Simulation summary

When YAlO3 (Pnma) is measured, the density is 5.37 g/cm³ (298 K, Ce-activated).
Task: estimate the PBEsol result for trigonal YAlO₃ in P3m1, no. 156.
Answer: D_calc 4.606 g cm⁻³, mean nearest-neighbour distance 1.964 Å, cell length a 3.316 Å, unit-cell parameter c 6.203 Å and mean distance d_avg of the 7 nearest atoms from the Al site 2.316 Å